Formula & Case & Functional & Remark & Initial-state Ga 1s binding-energy shift (relative to its element's mean in the defect-free film) [eV] & Initial-state Ga 1s binding-energy shift (relative to the same atom without the defect) [eV] \\
\hline
amorphous InGaZnO4 of low density (4.75 g/cm³) & Ga atom (bonded to 4 O; 3.23 Å from the defect) at an O vacancy holding one H (charge +1; as H on metal; the missing O was bonded to 2 In and 1 Ga; nearest metals Ga at 1.9 Å, In at 2.1 Å, In at 2.5 Å, Ga at 3.3 Å and In at 3.7 Å) & r2SCAN & not checked against measurements; a learned potential made the glass; without the cell's charged background, about 0.2 eV higher per unit of positive charge; with the core hole its sign may differ & -0.04 & 0.14 \\